DFT results

α-cristobalite SiO$_{2}$(101) surface with 4.9 single silanol groups per nm², Hf atom (in C8H21HfN2; bonded to H and 2 N, and to 2 O of the surface) of the adsorbed product of the step O-Hf(NEt2)3* → O-HfH(NEt2)2* + EtN=CHMe (earlier: Hf(NEt2)4 binds at O-H and loses NEt2 as HNEt2), coverage 0.61 per nm² by r²SCAN ΔSCF on r²SCAN+rVV10 geometries (remark: not checked against measurements; the product may have lower forms; less sure for a transition metal in a compound) -> core-level Hf 4f7/2 binding-energy shift (relative to Hf bonded to 4 N in gaseous Hf(NEt2)4) 0.82 eV, initial-state part of the Hf 4f7/2 shift (relative to Hf bonded to 4 N in gaseous Hf(NEt2)4) 1.16 eV, final-state (screening) part of the Hf 4f7/2 shift (relative to Hf bonded to 4 N in gaseous Hf(NEt2)4) -0.34 eV
amorphous HfO2 with 6.7 F per nm², surface Hf atom (bonded to 5 O and F, and to Cl of the adsorbate; 3.2 Å below the adsorbate-free surface's top heavy atom) beside reacted MoO2Cl2 (split into ClMoO2 (on Hf and O) and Cl (on Hf)), coverage 0.84 per nm² by HSE06 ΔSCF on r²SCAN+rVV10 geometries (remark: its lab check passed, but had no case like this; one small patch, and a learned potential made the glass; the surface is metastable, as it has a lower form; other products may be lower; less sure for a transition metal in a compound) -> E$_{B}$(Hf 4f7/2) − E$_{B}$(substrate Hf 4f7/2) 0.25 eV